Simulation summary

According to DFT (r2SCAN), Ga_Al in BaPd2Al (R-3m, No. 166) (1 in 8) has a substitutional energy of 0.12 eV.
According to hybrid DFT (HSE06), Sn_Sb in Na2ScSbTe4 (P2/m, No. 10) (1 in 4) has a substitutional energy of 0.04 eV.
At the DFT (r2SCAN) level, Ca_Sr (12-fold site) in Sr3Zn2Sn2 (C2/m, No. 12) (1 in 15) shows a substitutional energy of 0.18 eV.
According to DFT-PBEsol, Zr_Ti in Cu3Au-type TiPt3 (1 in 8) has a substitutional energy of -0.57 eV.
According to DFT (LDA), Hg_Zn in Ag2ZnF5 (Cc, No. 9) (1 in 4) (remark: doubtful: it includes the strain energy of another functional's geometry) has a substitutional energy of 2.81 eV.
According to r2SCAN+rVV10, Ir_Si in Fe3Si (Fm-3m, No. 225) (1 in 8) has a substitutional energy of 0.82 eV.
At the DFT-PBEsol level, Re_Mn in WMn4Al (F-43m, No. 216) (1 in 16) shows a substitutional energy of 0.67 eV.
According to DFT (LDA), Si_P (site 2 of 2) in Al7P2As3Sb2 (R3m, No. 160) (1 in 8) (remark: doubtful: it includes the strain energy of another functional's geometry) has a substitutional energy of 1.73 eV.